{"formula": "tetragonal V₂IrB₂", "sg": "P4/mbm, tetragonal", "xc": "GGA-PBEsol", "ρ_calc [g/cm^3]": 10.38, "D(EF) [per eV per atom]": 0.97}
{"formula": "triclinic SrPb(TeO₃)₂", "sg": "P1, triclinic", "xc": "r²SCAN", "ρ_calc [g/cm^3]": 5.88, "signed distance to the hull of all other phases (positive above) [meV atom⁻¹]": 40, "cohesive energy [eV per atom]": 4.25}
{"formula": "CuAlGe2As4", "sg": "I-4", "xc": "r²SCAN", "ρ_calc [g/cm^3]": 5.02, "signed distance to the hull of all other phases (positive above) [meV atom⁻¹]": 4, "cohesive energy [eV per atom]": 3.54}
{"formula": "CaMgPb2", "sg": "P4/mmm", "xc": "r²SCAN", "ρ_calc [g/cm^3]": 7.25, "signed distance to the hull of all other phases (positive above) [meV atom⁻¹]": 55, "cohesive energy [eV per atom]": 2.75, "D(EF) [per eV per atom]": 0.39}
{"formula": "tetragonal BaBe₂N₂", "sg": "I4/mcm, tetragonal", "xc": "r²SCAN", "ρ_calc [g/cm^3]": 4.53, "signed distance to the hull of all other phases (positive above) [meV atom⁻¹]": -109, "cohesive energy [eV per atom]": 4.99}
{"formula": "tetragonal CsNaO", "sg": "P4/nmm, tetragonal", "xc": "r²SCAN", "ρ_calc [g/cm^3]": 4.45, "signed distance to the hull of all other phases (positive above) [meV atom⁻¹]": 12, "cohesive energy [eV per atom]": 2.76}
{"formula": "orthorhombic tellurium dioxide", "sg": "Pbcn, orthorhombic", "xc": "r²SCAN", "ρ_calc [g/cm^3]": 5.54, "cohesive energy [eV per atom]": 3.71, "lab value": "TeO2 (P41212): cohesive energy 241.8 kcal/mol; TeO2 (tetragonal 422, P41212): density 5990 kg/m³"}
{"formula": "Li2PbSn2", "sg": "P4/mmm", "xc": "r²SCAN", "ρ_calc [g/cm^3]": 6.65, "signed distance to the hull of all other phases (positive above) [meV atom⁻¹]": 32, "cohesive energy [eV per atom]": 2.73, "D(EF) [per eV per atom]": 0.37}
{"formula": "hexagonal Rh₃PbB₂", "sg": "P6/mmm, hexagonal", "xc": "r2SCAN+rVV10", "ρ_calc [g/cm^3]": 11.16, "signed distance to the hull of all other phases (positive above) [meV atom⁻¹]": 156, "cohesive energy [eV per atom]": 5.72, "D(EF) [per eV per atom]": 0.46}
{"formula": "trigonal LiZnNb₃O₉", "sg": "P3c1, trigonal", "xc": "r²SCAN", "ρ_calc [g/cm^3]": 5.08, "cohesive energy [eV per atom]": 6.08}
{"formula": "TiRu3", "sg": "Pm-3m", "xc": "r²SCAN", "ρ_calc [g/cm^3]": 10.41, "signed distance to the hull of all other phases (positive above) [meV atom⁻¹]": 215, "cohesive energy [eV per atom]": 6.10, "D(EF) [per eV per atom]": 1.05}
{"formula": "cubic LiMg₂Ir", "sg": "Fm-3m, cubic", "xc": "r²SCAN", "ρ_calc [g/cm^3]": 6.54, "signed distance to the hull of all other phases (positive above) [meV atom⁻¹]": -53, "cohesive energy [eV per atom]": 3.38, "D(EF) [per eV per atom]": 0.31}